Simulation summary

1. bixbyite In2O3 (Ia-3), N on O's site next to Zn on In's site, charge +2, spin 1, on the In site with 6 O at a mean 2.19 Å, about C1 symmetry, nucleus: In with 5 O at 2.09 to 2.19 Å, 3.4 Å from the atom with the most spin: r2SCAN on HSE06 geometries (remark: the isotropic part lacks core polarization) A_iso(¹¹⁵In) 5.21 MHz, axial component of the ¹¹⁵In hyperfine tensor, (A∥ − a_iso)/2 2.83 MHz